formula; space group; system; functional; result
WMoGe2Si2; P4mm; -; PET-MAD-S 1.6 (machine-learned potential); minimum optical phonon frequency ω_min at the Γ point (imaginary modes negative) 133.7 cm-1
ZrWN2; P-6, hexagonal; -2% (0001) biaxial strain; r²SCAN; "lattice parameter a 5.167 angstrom; c-axis lattice parameter 5.929 angstrom; mass per unit volume 11.01 g/cm³; ⟨dNN⟩ 2.082 angstrom; shortest Zr nearest-neighbour distance 2.103 angstrom; distance from zirconium to the furthest atom in its first coordination sphere 2.231 angstrom"